{"compound": "Hf3SSe3Te2", "space_group": "No. 156", "method": "r2SCAN-L", "density of states within about 0.2 eV of the Fermi level [states/eV per atom]": 0.159}
{"compound": "PtNiAl2", "space_group": "No. 225", "method": "LDA", "density of states within about 0.2 eV of the Fermi level [states/eV per atom]": 0.374, "mean Fermi velocity [10⁵ m/s]": 8.156, "shear modulus (Hill average) [GPa]": 55.66, "Young's modulus (Hill average) [GPa]": 153.2, "elastic constant C11 [GPa]": 230.9, "elastic constant C12 [GPa]": 194.6}